The point defect Sc_Al in AlN was studied in DD-RSH-CAM, where its emission width at 300 K (electron capture at charge +1) equals 0.63 eV.
Within DD-RSH-CAM, the point defect Ti_Ge in cristobalite-like GeSe2 [I-42d] (remark: this method missed its lab check on levels) is found to have an emission width at 300 K (hole capture at charge -1) of 0.32 eV.